Calculated properties

ordered Sc₀.₂Al₀.₄Ga₀.₄N (space group Imm2); GGA-PBEsol (remark: without LO-TO splitting); highest zone-center phonon frequency: 778 cm-1
CoPd₅ (space group R32); GGA-PBEsol (remark: without LO-TO splitting); highest zone-center phonon frequency: 239 cm-1